crystal, case, functional, "Ru–C distance in the transition state, breaking bond [Å]", "transition-state imaginary-mode wavenumber with immobile slab atoms, sign dropped [cm^-1]", q_Bader(ads) at the TS [e], ZPE correction to the forward barrier [eV]
dissociation of Ru(TMM)(CO)* into Ru(CO)* and TMM* on Ru(10-15), tmm: trimethylenemethane, rev-vdW-DF2, 3.11, 110, -0.75, -0.09